| Crystal | Symmetry | Theory | Lowest optical phonon at the zone centre (negative if imaginary) [cm⁻¹] |
|---|---|---|---|
| BrF$_6$Li | R-3m | PET-MAD-S 1.6 (machine-learned potential) | -132.8 |